First-principles data

hybrid DFT (HSE06) run on KBiSTe (R3m), (11-20) surface, 6.4 Å film finished: calculated band gap = 1.66 eV